When Ga2SeTe [P3m1] is calculated with PBE+D3(BJ), the energy relative to the P-6m2 order with 30% unlike pairs is 0.199 meV/atom.